{"compound": "Ba2 Mo1 O6 Ti1", "space_group": "Fm-3m, No. 225", "method": "r²SCAN", "shear modulus G [GPa]": 101, "elastic modulus (E) [GPa]": 256}